At the HSE06+D3 level, tetragonal LiInTe2 (lithium indium telluride) (No. 122) shows a formation energy per atom of -0.71 eV atom⁻¹. According to DFT-r2SCAN, Cs2CrO4 (Pnma) has a formation energy per atom of -2.17 eV atom⁻¹. Experiment gives it a formation enthalpy of -341.57 kcal/mol (298 K). According to optB86b-vdW, trigonal HfTe2 (hafnium telluride) (No. 164) has a formation energy per atom of -0.82 eV atom⁻¹. According to rev-vdW-DF2, orthorhombic Ba3InN (barium indium nitride) (No. 74) has a formation energy per atom of -0.47 eV atom⁻¹. According to DFT-r2SCAN, Zr5CdPb3 (P63/mcm) has a formation energy per atom of -0.36 eV atom⁻¹. At the DFT-r2SCAN level, rhombohedral Sc8CN3 (No. 166) shows a formation energy per atom of -1.22 eV atom⁻¹. According to DFT-r2SCAN, orthorhombic Th3Cd2C (thorium cadmium carbide) (No. 65) has a formation energy per atom of -0.29 eV atom⁻¹. According to DFT-r2SCAN, cubic Os2NbGa intermetallic (No. 225) has a formation energy per atom of -0.31 eV atom⁻¹. According to DFT-r2SCAN, monoclinic Y6Te2S (No. 14) has a formation energy per atom of -1.17 eV atom⁻¹. At the DFT-r2SCAN level, cubic Pr12Ni6Ge (praseodymium nickel germanide) (No. 204) shows a formation energy per atom of -0.25 eV atom⁻¹. According to DFT-r2SCAN, tetragonal Hf5In intermetallic (No. 123) has a formation energy per atom of -0.10 eV atom⁻¹. At the r2SCAN+U level, orthorhombic LaTiO3 shows a formation energy per atom of -3.58 eV atom⁻¹.